Computed values

| compound | functional | remark | Ni-I distance (centre to ligand) [Å] | intrinsic atomic orbital charge on the central Ni [e] | Bader charge on the central Ni [e] |
|---|---|---|---|---|---|
| gaseous NiI | PBE0-D3(BJ) | spin-orbit coupling is treated only roughly | 2.349 | 0.47 | 0.39 |